Computed values

| formula | space group | case | functional | result |
|---|---|---|---|---|
| X1-LSO | - | Na at the Lu position (NaLu) (site 2 of 2), 1-in-8 replacement | HSE | energy of substitution 9.81 eV |
| (001)-oriented tetragonal TaMo3 surface | No. 129 | 12.7 Å thick film | HSE | density of states N(E) averaged over approximately E_F ± 0.2 eV 1.032 states/eV per atom |